Relaxed structures from a DFT study of CH3N(CH2)CH2CH2N(CH3)CH3 adsorbed on Co/Si-terminated CoSi2(110)

They can include metastable forms and reference structures, such as a clean host or a free molecule. Learned potentials proposed many of the starting structures, and made any amorphous part.

A slab (C6Co30H15N2Si60), relaxed in rev-vdW-DF2 with the first 54 atoms held:
113
Lattice="11.3475 0 0 -3.7825 10.6985 0 0 0 25" pbc="T T F"
Co 0 0 6
Si 6.935 0.446 6
Si 9.456 1.337 6
Co 5.043 1.783 6
Si 0.63 2.229 6
Si 3.152 3.12 6
Co -1.261 3.566 6
Si 5.674 4.012 6
Si 8.195 4.904 6
Co 3.783 5.349 6
Si -0.63 5.795 6
Si 1.891 6.687 6
Co -2.522 7.132 6
Si 4.413 7.578 6
Si 6.935 8.47 6
Co 2.522 8.915 6
Si -1.891 9.361 6
Si 0.63 10.253 6
Si 1.261 0.446 7.891
Co 8.195 0.892 7.891
Si 3.783 1.337 7.891
Si 6.304 2.229 7.891
Co 1.891 2.675 7.891
Si 8.826 3.12 7.891
Si 0 4.012 7.891
Co 6.935 4.458 7.891
Si 2.522 4.904 7.891
Si 5.043 5.795 7.891
Co 0.63 6.241 7.891
Si 7.565 6.687 7.891
Si -1.261 7.578 7.891
Co 5.674 8.024 7.891
Si 1.261 8.47 7.891
Si 3.782 9.361 7.891
Co -0.63 9.807 7.891
Si 6.304 10.253 7.891
Co 0 0 9.783
Si 6.935 0.446 9.783
Si 9.456 1.337 9.783
Co 5.043 1.783 9.783
Si 0.63 2.229 9.783
Si 3.152 3.12 9.783
Co -1.261 3.566 9.783
Si 5.674 4.012 9.783
Si 8.195 4.904 9.783
Co 3.783 5.349 9.783
Si -0.63 5.795 9.783
Si 1.891 6.687 9.783
Co -2.522 7.132 9.783
Si 4.413 7.578 9.783
Si 6.935 8.47 9.783
Co 2.522 8.915 9.783
Si -1.891 9.361 9.783
Si 0.63 10.253 9.783
Co 8.221 0.881 11.612
Co 6.947 4.479 11.633
Co 5.657 8.046 11.606
Co -0.648 9.816 11.588
Si 3.811 1.331 11.703
Si 6.32 2.227 11.683
Co 1.89 2.643 11.652
Si 8.823 3.115 11.662
Si 0.008 3.989 11.676
Si 2.519 4.881 11.674
Si 5.044 5.809 11.683
Si 7.569 6.728 11.718
Si 1.251 8.502 11.684
Si 3.767 9.368 11.692
Si 1.208 0.431 11.751
Co 0.591 6.244 11.758
Si -1.318 7.57 11.769
Si 6.354 10.264 11.764
Si 2.033 6.735 13.424
Si 9.442 1.312 13.536
Si 0.605 2.225 13.542
Si 3.184 3.115 13.511
Co 10.067 3.539 13.506
Si 5.712 3.997 13.543
Si 8.206 4.929 13.5
Co 3.812 5.34 13.536
Si 6.758 8.44 13.547
Si -1.801 9.441 13.469
Si 7.027 0.489 13.563
Co 5.084 1.76 13.563
Si -0.696 5.768 13.636
Si 4.429 7.609 13.592
Co 2.519 8.968 13.553
Si 0.575 10.235 13.569
Co 8.698 7.268 13.695
Co 7.597 10.604 13.794
H 0.005 7.579 15.248
C -0.623 6.683 15.378
N -2.021 7.135 15.689
H -1.359 9.115 15.878
H 8.766 5.127 16.073
H 7.179 8.39 16.145
N -3.636 10.417 16.079
H 2.156 0.429 16.203
H -0.203 6.08 16.206
H 5.607 10.175 16.219
H 9.96 1.167 16.279
H 0.901 1.669 16.36
C -2.015 8.43 16.433
C 8.653 6.118 16.53
C 10.174 0.141 16.606
C 1.167 0.639 16.631
H 7.58 6.337 16.614
C 7.934 9.036 16.62
H -1.542 8.254 17.419
H 9.114 6.105 17.537
H 10.176 0.106 17.713
H 1.208 0.552 17.735
H 7.702 9.073 17.702

A slab (C6Co30H15N2Si60), relaxed in rev-vdW-DF2 with the first 54 atoms held:
113
Lattice="11.3475 0 0 -3.7825 10.6985 0 0 0 25" pbc="T T F"
Co 0 0 6
Si 6.935 0.446 6
Si 9.456 1.337 6
Co 5.043 1.783 6
Si 0.63 2.229 6
Si 3.152 3.12 6
Co -1.261 3.566 6
Si 5.674 4.012 6
Si 8.195 4.904 6
Co 3.783 5.349 6
Si -0.63 5.795 6
Si 1.891 6.687 6
Co -2.522 7.132 6
Si 4.413 7.578 6
Si 6.935 8.47 6
Co 2.522 8.915 6
Si -1.891 9.361 6
Si 0.63 10.253 6
Si 1.261 0.446 7.891
Co 8.195 0.892 7.891
Si 3.783 1.337 7.891
Si 6.304 2.229 7.891
Co 1.891 2.675 7.891
Si 8.826 3.12 7.891
Si 0 4.012 7.891
Co 6.935 4.458 7.891
Si 2.522 4.904 7.891
Si 5.043 5.795 7.891
Co 0.63 6.241 7.891
Si 7.565 6.687 7.891
Si -1.261 7.578 7.891
Co 5.674 8.024 7.891
Si 1.261 8.47 7.891
Si 3.782 9.361 7.891
Co -0.63 9.807 7.891
Si 6.304 10.253 7.891
Co 0 0 9.783
Si 6.935 0.446 9.783
Si 9.456 1.337 9.783
Co 5.043 1.783 9.783
Si 0.63 2.229 9.783
Si 3.152 3.12 9.783
Co -1.261 3.566 9.783
Si 5.674 4.012 9.783
Si 8.195 4.904 9.783
Co 3.783 5.349 9.783
Si -0.63 5.795 9.783
Si 1.891 6.687 9.783
Co -2.522 7.132 9.783
Si 4.413 7.578 9.783
Si 6.935 8.47 9.783
Co 2.522 8.915 9.783
Si -1.891 9.361 9.783
Si 0.63 10.253 9.783
Co 8.209 0.891 11.637
Si 8.769 3.133 11.649
Co 6.874 4.46 11.595
Co 0.679 6.24 11.601
Co 5.684 7.997 11.596
Si 6.27 10.225 11.62
Si 1.264 0.445 11.694
Si 3.77 1.321 11.684
Si 6.302 2.219 11.666
Si -0.017 4.044 11.711
Si 7.567 6.657 11.677
Si -1.246 7.529 11.69
Si 1.289 8.466 11.698
Si 3.787 9.356 11.678
Co -0.644 9.777 11.666
Co 1.895 2.7 11.817
Si 2.578 4.933 11.796
Si 4.986 5.789 11.77
Co 7.46 10.618 13.447
Si 6.964 0.431 13.537
Co 5.072 1.768 13.51
Si 0.4 2.202 13.486
Co 9.893 3.767 13.495
Si 5.661 3.993 13.547
Si 4.524 7.677 13.515
Si -2.008 9.251 13.485
Si 0.699 10.244 13.474
Si 9.399 1.437 13.59
Si 3.216 3.172 13.63
Si 7.902 4.84 13.635
Si -0.464 5.866 13.586
Si 1.836 6.674 13.568
Co 8.849 6.94 13.552
Si 6.961 8.363 13.562
Co 2.572 8.889 13.568
Co 3.831 5.463 13.785
C 0.859 2.565 15.326
H 2.658 0.704 15.539
N 2.316 2.787 15.555
H 0.309 3.472 15.619
H 0.497 1.741 15.964
H 1.896 4.773 15.979
H 6.263 5.254 16.005
H 5.877 6.99 15.951
N 4.19 5.709 16.065
C 2.909 1.572 16.163
H 4.003 1.655 16.208
H 3.652 7.743 16.245
H 4.613 3.679 16.311
C 5.596 6.03 16.402
C 2.458 3.96 16.459
H 2.294 6.627 16.457
C 3.889 4.409 16.707
C 3.359 6.774 16.672
H 2.492 1.432 17.175
H 1.95 3.705 17.406
H 5.713 6.091 17.501
H 4.076 4.498 17.797
H 3.517 6.796 17.768

A slab (C6Co30H15N2Si60), relaxed in rev-vdW-DF2 with the first 54 atoms held:
113
Lattice="11.3475 0 0 -3.7825 10.6985 0 0 0 25" pbc="T T F"
Co 0 0 6
Si 6.935 0.446 6
Si 9.456 1.337 6
Co 5.043 1.783 6
Si 0.63 2.229 6
Si 3.152 3.12 6
Co -1.261 3.566 6
Si 5.674 4.012 6
Si 8.195 4.904 6
Co 3.783 5.349 6
Si -0.63 5.795 6
Si 1.891 6.687 6
Co -2.522 7.132 6
Si 4.413 7.578 6
Si 6.935 8.47 6
Co 2.522 8.915 6
Si -1.891 9.361 6
Si 0.63 10.253 6
Si 1.261 0.446 7.891
Co 8.195 0.892 7.891
Si 3.783 1.337 7.891
Si 6.304 2.229 7.891
Co 1.891 2.675 7.891
Si 8.826 3.12 7.891
Si 0 4.012 7.891
Co 6.935 4.458 7.891
Si 2.522 4.904 7.891
Si 5.043 5.795 7.891
Co 0.63 6.241 7.891
Si 7.565 6.687 7.891
Si -1.261 7.578 7.891
Co 5.674 8.024 7.891
Si 1.261 8.47 7.891
Si 3.782 9.361 7.891
Co -0.63 9.807 7.891
Si 6.304 10.253 7.891
Co 0 0 9.783
Si 6.935 0.446 9.783
Si 9.456 1.337 9.783
Co 5.043 1.783 9.783
Si 0.63 2.229 9.783
Si 3.152 3.12 9.783
Co -1.261 3.566 9.783
Si 5.674 4.012 9.783
Si 8.195 4.904 9.783
Co 3.783 5.349 9.783
Si -0.63 5.795 9.783
Si 1.891 6.687 9.783
Co -2.522 7.132 9.783
Si 4.413 7.578 9.783
Si 6.935 8.47 9.783
Co 2.522 8.915 9.783
Si -1.891 9.361 9.783
Si 0.63 10.253 9.783
Co 8.195 0.912 11.607
Co 1.914 2.655 11.645
Co 6.929 4.425 11.618
Co 5.644 8.038 11.624
Co -0.623 9.815 11.59
Si 1.252 0.426 11.702
Si 8.842 3.124 11.694
Si 0.017 3.999 11.675
Si 2.534 4.882 11.678
Si 5.053 5.797 11.662
Si 7.541 6.676 11.672
Si -1.285 7.604 11.687
Si 3.746 9.388 11.722
Si 6.306 10.265 11.696
Si 3.832 1.354 11.752
Si 6.263 2.197 11.763
Co 0.658 6.269 11.758
Si 1.31 8.495 11.767
Si -0.777 5.744 13.413
Si 0.64 2.229 13.529
Si 3.173 3.128 13.549
Si 5.696 3.992 13.523
Co 3.821 5.341 13.506
Co 8.765 7.14 13.538
Si 4.397 7.598 13.511
Si 6.863 8.464 13.549
Si 0.503 10.245 13.47
Si 7.101 0.532 13.555
Si 9.446 1.307 13.575
Co 10.086 3.544 13.553
Si 8.137 4.882 13.572
Si 1.963 6.707 13.634
Si -1.859 9.366 13.565
Co 7.567 10.681 13.565
Co 2.53 9.103 13.698
Co 5.079 1.678 13.793
H 0.274 7.665 15.246
C 1.325 7.365 15.377
N 2.126 8.597 15.691
H 0.365 9.719 15.878
N 5.101 1.465 16.077
H 3.824 7.388 16.077
H 6.789 0.223 16.153
H 3.09 0.758 16.201
H 6.89 2.6 16.214
H 1.377 6.632 16.205
H 5.384 3.556 16.273
H 3.289 2.51 16.356
C 1.305 9.6 16.434
C 3.288 8.229 16.533
C 5.793 0.252 16.623
C 3.728 1.542 16.628
C 5.862 2.624 16.602
H 3.984 9.074 16.618
H 1.046 9.164 17.42
H 2.937 7.929 17.539
H 5.944 0.429 17.706
H 3.75 1.449 17.732
H 5.883 2.598 17.709

A slab (C6Co30H15N2Si60), relaxed in rev-vdW-DF2 with the first 54 atoms held:
113
Lattice="11.3475 0 0 -3.7825 10.6985 0 0 0 25" pbc="T T F"
Co 0 0 6
Si 6.935 0.446 6
Si 9.456 1.337 6
Co 5.043 1.783 6
Si 0.63 2.229 6
Si 3.152 3.12 6
Co -1.261 3.566 6
Si 5.674 4.012 6
Si 8.195 4.904 6
Co 3.783 5.349 6
Si -0.63 5.795 6
Si 1.891 6.687 6
Co -2.522 7.132 6
Si 4.413 7.578 6
Si 6.935 8.47 6
Co 2.522 8.915 6
Si -1.891 9.361 6
Si 0.63 10.253 6
Si 1.261 0.446 7.891
Co 8.195 0.892 7.891
Si 3.783 1.337 7.891
Si 6.304 2.229 7.891
Co 1.891 2.675 7.891
Si 8.826 3.12 7.891
Si 0 4.012 7.891
Co 6.935 4.458 7.891
Si 2.522 4.904 7.891
Si 5.043 5.795 7.891
Co 0.63 6.241 7.891
Si 7.565 6.687 7.891
Si -1.261 7.578 7.891
Co 5.674 8.024 7.891
Si 1.261 8.47 7.891
Si 3.782 9.361 7.891
Co -0.63 9.807 7.891
Si 6.304 10.253 7.891
Co 0 0 9.783
Si 6.935 0.446 9.783
Si 9.456 1.337 9.783
Co 5.043 1.783 9.783
Si 0.63 2.229 9.783
Si 3.152 3.12 9.783
Co -1.261 3.566 9.783
Si 5.674 4.012 9.783
Si 8.195 4.904 9.783
Co 3.783 5.349 9.783
Si -0.63 5.795 9.783
Si 1.891 6.687 9.783
Co -2.522 7.132 9.783
Si 4.413 7.578 9.783
Si 6.935 8.47 9.783
Co 2.522 8.915 9.783
Si -1.891 9.361 9.783
Si 0.63 10.253 9.783
Co 8.158 0.877 11.616
Si 6.332 2.255 11.637
Co 1.893 2.681 11.59
Co 6.963 4.459 11.603
Si 7.539 6.679 11.623
Co 5.696 8.032 11.628
Si 3.813 9.36 11.639
Si 1.242 0.479 11.698
Si 3.787 1.368 11.711
Si 8.826 3.084 11.664
Si 0.012 3.978 11.68
Si 2.558 4.887 11.688
Si 5.084 5.8 11.663
Si -1.25 7.589 11.689
Si 1.253 8.479 11.697
Si 6.279 10.263 11.68
Co 0.625 6.224 11.793
Co -0.636 9.826 11.796
Si 2.169 6.731 13.396
Co 8.731 7.085 13.445
Co 11.228 0.164 13.542
Co 5.09 2.108 13.479
Si 3.039 3.144 13.541
Co 10.131 3.341 13.515
Si 8.258 4.802 13.533
Co 3.945 5.254 13.548
Co 2.614 8.964 13.479
Si -2.085 9.337 13.517
Si 0.761 10.446 13.541
Si 6.874 0.581 13.631
Si 9.183 1.235 13.649
Si 0.803 2.275 13.609
Si -0.774 5.634 13.552
Si 4.516 7.56 13.594
Si 6.884 8.559 13.614
Si 5.984 4.186 13.72
H 0.203 8.04 14.897
H 2.983 0.851 15.136
C -0.217 10.62 15.214
N -1.189 9.508 15.419
H -2.208 7.091 15.685
C -0.403 8.297 15.784
N -0.568 5.823 15.907
H 1.434 6.543 16.005
H 4.236 0.003 16.09
H -0.942 3.758 16.138
H 1.246 4.78 16.085
H 1.099 0.091 16.16
H 8.948 4.789 16.177
C -1.235 7.102 16.224
C 0.813 5.737 16.413
C -1.35 4.718 16.491
H -2.943 9.07 16.543
C -2.183 9.859 16.462
H 0.304 8.593 16.58
H -1.456 7.144 17.31
H -1.673 10.001 17.429
H 0.826 5.786 17.519
H -1.293 4.763 17.595
